Crystal; System; Functional; Remark; Result
bare TiN(100); "reaction MoCl5 → MoCl4* + Cl* at a full inhibitor layer of benzotriazole (bound by benzotriazole → C6H4N3* + ½ H2; 5.0 per nm²), 1.78 nm² cell, gas at 10 Pa"; transition-state theory on optB88-vdW//r²SCAN+rVV10; "not checked against measurements; from a constrained structure, not a true saddle; with estimated vibrations"; log10 of the fraction of impinging molecules that react at 400 °C -34.6
Mo(110) (clean surface); "reaction MoO2Cl2 → MoO2Cl* + Cl* at a full inhibitor layer of 2,2,6,6-tetramethyl-3,5-heptanedione (enol) (bound by Hthd → C11H19O2* + ½ H2; 1.3 per nm²), 1.54 nm² periodic slab, gas held at 10 Pa"; transition-state theory on r²SCAN+rVV10; "not checked against measurements; an upper limit; with estimated vibrations"; log10 of the fraction of impinging molecules that react at 400 °C 0.0
W(110) (clean surface); "reaction Hf(NO3)4 → HfN4O12* (with its ring open) at a full inhibitor layer of bis(dimethylamino)dimethylsilane (bound by SiMe2(NMe2)2 → SiC4H12N* + C2H6N*; 1.3 per nm²), 1.48 nm² periodic slab, gas held at 10 Pa"; transition-state theory on optB88-vdW//r²SCAN+rVV10; "not checked against measurements; with estimated vibrations"; log10 of the fraction of impinging molecules that react at 250 °C 0.0
amorphous Si3N4 with surface densities of 4.3 NH2 and 4.3 NH per nm²; "reaction [C5H7O2]* + Mo(C6H6)2 → [C5H7O2]Mo(C6H6)* + C6H6 at a full inhibitor layer of acetylacetone (enol) (bound by Hacac + NH2* → C5H7O2* + NH3; 3.4 per nm²), 1.16 nm² periodic slab, gas held at 10 Pa"; transition-state theory on HSE06-D3(BJ)//r²SCAN+rVV10; "not checked against measurements; a structure isn't fully relaxed; from a constrained structure, not a true saddle; its edge-sharing tetrahedra may be unusually reactive; one patch of a glass that a learned potential made; the slab has a lower form; the top may be a constrained point on the way into the layer; with estimated vibrations"; log10 of the fraction of impinging molecules that react at 250 °C -18.1
insertion reaction GeH4 + GeH2 → GeH3GeH3 in the gas phase; -; transition-state theory with Eckart tunneling on ωB97M-V//ωB97X-D3(BJ); "this method missed its lab check on rates; part of the path wasn't followed, so the barrier may be higher; overstated, as the saddle lies below the reactants; may be far slower at low pressure"; "log10 of the per-collision reaction probability at 100 °C in the high-pressure limit -1.0; log10 of the per-collision reaction probability at 200 °C in the high-pressure limit -1.5; log10 of the per-collision reaction probability at 300 °C in the high-pressure limit -1.8; log10 of the per-collision reaction probability at 400 °C in the high-pressure limit -2.0"
amorphous HfO2 with 6.7 OH per 100 Å² of surface; reaction O-H* + BCl3 → O-BCl2* + HCl, 1.19 nm² periodic slab, gas held at 10 Pa; transition-state theory on ωB97M-V//r²SCAN+rVV10; "r2SCAN+rVV10 missed its lab check on sticking probabilities; one patch of a glass that a learned potential made; the products lie above the transition state; the saddle covers only an earlier part of the step; with estimated vibrations"; log10 of the fraction of impinging molecules that react at 250 °C 0.0
homogeneous gas reaction SiBr4 + CH3 → SiBr3 + CH3Br (abstraction route); -; transition-state theory with Eckart tunneling on ωB97M-V//ωB97X-D3(BJ); -; "log10 of the per-collision reaction probability at 100 °C in the high-pressure limit -15.9; log10 of the per-collision reaction probability at 200 °C in the high-pressure limit -13.4; log10 of the per-collision reaction probability at 300 °C in the high-pressure limit -11.7; log10 of the per-collision reaction probability at 400 °C in the high-pressure limit -10.5"
the gas-phase protolysis WF6 + CH3CH(CH3)OH → W(CH3CH(CH3)O)F5 + HF; -; transition-state theory with Eckart tunneling on ωB97M-V//ωB97X-D3(BJ); this method missed its lab check on rates; "log10 of the per-collision reaction probability at 100 °C in the high-pressure limit -12.5; log10 of the per-collision reaction probability at 200 °C in the high-pressure limit -11.1; log10 of the per-collision reaction probability at 300 °C in the high-pressure limit -10.2; log10 of the per-collision reaction probability at 400 °C in the high-pressure limit -9.5"
gas-phase protolysis Rh(acac)(cod) + HCl → Rh(cod)Cl + Hacac; Hacac: acetylacetone (enol), acac: acetylacetonate, cod: 1,5-cyclooctadiene; transition-state theory with Eckart tunneling on ωB97M-V//ωB97X-D3(BJ); this method missed its lab check on rates; "log10 of the per-collision reaction probability at 100 °C in the high-pressure limit -7.2; log10 of the per-collision reaction probability at 200 °C in the high-pressure limit -6.6; log10 of the per-collision reaction probability at 300 °C in the high-pressure limit -6.1; log10 of the per-collision reaction probability at 400 °C in the high-pressure limit -5.8"
the gas-phase insertion SiBr4 + SiH2 → SiH2BrSiBr3; -; transition-state theory with Eckart tunneling on ωB97M-V//ωB97X-D3(BJ); "this method missed its lab check on rates; overstated, as the saddle lies below the reactants; may be far slower at low pressure"; "log10 of the per-collision reaction probability at 100 °C in the high-pressure limit -2.8; log10 of the per-collision reaction probability at 200 °C in the high-pressure limit -3.1; log10 of the per-collision reaction probability at 300 °C in the high-pressure limit -3.3; log10 of the per-collision reaction probability at 400 °C in the high-pressure limit -3.4"
gas-phase reaction CH3CH2OH + Si(NH2)(OSiH3)3 → NH3 + Si(OSiH3)3(OCH2CH3); "second reactant: a molecular model of an amino group on oxide; surface modeled: silicon oxynitride"; transition-state theory with Eckart tunneling on ωB97M-V//ωB97X-D3(BJ); not checked against measurements; "log10 of the per-collision reaction probability at 100 °C in the high-pressure limit -15.8; log10 of the per-collision reaction probability at 200 °C in the high-pressure limit -14.2; log10 of the per-collision reaction probability at 300 °C in the high-pressure limit -13.0; log10 of the per-collision reaction probability at 400 °C in the high-pressure limit -12.2"
gas-phase protolysis MoCp(CO)2(NO) + CH3OH → Mo(CH3O)(CO)2(NO) + CpH; -; transition-state theory with Eckart tunneling on ωB97M-V//ωB97X-D3(BJ); this method missed its lab check on rates; "log10 of the per-collision reaction probability at 100 °C in the high-pressure limit -24.3; log10 of the per-collision reaction probability at 200 °C in the high-pressure limit -20.4; log10 of the per-collision reaction probability at 300 °C in the high-pressure limit -17.7; log10 of the per-collision reaction probability at 400 °C in the high-pressure limit -15.9"